Simulation summary

Task: estimate the SevenNet-l3i5 (machine-learned potential) result for NaLaHf₂O₆ [I4̄2m] (+2% [001] uniaxial strain).
Answer: volume 13.6 Å³ per atom

Task: estimate the DFT-PBEsol result for Ti₃PtSi₄ [Pm].
Answer: formation energy -0.66 eV per atom

Q: What does DFT-PBE give for SnSi₇C₈ [R3m] (-0.5% equibiaxial strain in (0001))?
A: The mean electron effective mass is 0.45 electron masses.

Task: estimate the DFT (r2SCAN) result for HAlO2 [Pa-3] (+2.4% uniaxial strain along [001], other dimensions held).
Answer: mean electron effective mass 0.37 electron masses